Simulation summary

monoclinic BeNaAsO4 (space group Cc); r2SCAN; computed Eg 5.0 eV
tetragonal potassium tetrafluoroargentate (space group I4/mcm); QSGW; lowest direct quasiparticle bandgap at the QSGW level 7.93 eV